Calculated properties

rSCAN gives CaIr2Nb2 (#139) a density of states within about 0.2 eV of the Fermi energy of 0.502 states/eV per atom.